Calculated properties

Y2Ni2Si (Immm, No. 71) | r²SCAN | volume per atom 17.8 Å^3/atom
EuRu2Ge2 (I4/mmm, No. 139) | r²SCAN | volume per atom 18.5 Å^3/atom
Ba6Ni5O16 (Cm, No. 8) | r2SCAN+U | ρ 5.78 g/cm³ | energy relative to competing phases 76 meV/atom
AlV(BO3)2 (R-3, No. 148) | r2SCAN+U | calculated bandgap energy 1.86 eV
Ac2CoVO6 (C2/m, No. 12) | r²SCAN | net magnetization 0.00 Bohr magnetons per atom
TlAlF4 (I4/mcm, No. 140) | PBE | ρ 5.80 g/cm³ | energy relative to competing phases -9 meV/atom | cohesive energy E_c 4.65 eV atom⁻¹; vs experiment: TlAlF4 (phase not stated): density = 6.1 g/cm³
Cs4CrS4 (I-43m, No. 217) | PBE | net magnetization 0.22 Bohr magnetons per atom
SrGaTaO5 (C2/c) | HSE06 | calculated smallest direct gap 5.31 eV
SrMn2H6 (Imma, No. 74) | r²SCAN | volume per atom 10.2 Å^3/atom
Nb5Ni2Os11 (Cmmm, No. 65) | r²SCAN | ΔE_f -0.13 eV atom⁻¹
Fe2CoIr (Fm-3m) | r2SCAN+rVV10 | ΔE_f -0.17 eV atom⁻¹
Li2W2CN2 (P63/mmc, No. 194) | r²SCAN | calculated bandgap energy 0.00 eV